Calculated properties

Al7Ni5 (Amm2); HSE12; electronic density of states near the Fermi level (within about 0.4 eV): 0.290 states/eV per atom
Sn2VTiS8 (P2/m), (001)-plane biaxial strain: +2%, cell clamped out of plane; r²SCAN+D3(BJ); electronic density of states near the Fermi level (within about 0.4 eV): 0.283 states/eV per atom; electron spin polarization in an energy window around EF: 57.77 %; maximum site-projected spin moment: 1.151 μB; energy relative to the unstrained structure: 4.613 meV/atom; average in-plane stress (tensile positive): 1.808 GPa
WV2N3 (P3), ε_biax = +2% in the (0001) plane; DFT (LDA); electronic density of states near the Fermi level (within about 0.4 eV): 0.664 states/eV per atom
Ir8Ni3 (C2/m), +0.75% uniaxial strain along [001]; DFT-PBEsol; electronic density of states near the Fermi level (within about 0.4 eV): 1.189 states/eV per atom; energy relative to the unstrained structure: 0.766 meV/atom; σ_uniaxial (tensile > 0): 2.572 GPa
AgSb2Br12 (P-1), ε_biax = -1.2% in the (001) plane; HISS; electronic density of states near the Fermi level (within about 0.4 eV): 0.200 states/eV per atom
Ga2Fe2O5 (P-3m1), spin-paired calculation; r²SCAN-L; electronic density of states near the Fermi level (within about 0.4 eV): 0.950 states/eV per atom
Pd2PtFe (P3m1), up-up-down-down magnetic structure; DFT-r2SCAN; electronic density of states near the Fermi level (within about 0.4 eV): 0.863 states/eV per atom; maximum site-projected spin moment: 3.169 μB; energy difference E − E(ferromagnetic start): 240.2 meV per Fe atom
Nb2WIrO8 (Imm2); DFT-r2SCAN; electronic density of states near the Fermi level (within about 0.4 eV): 0.394 states/eV per atom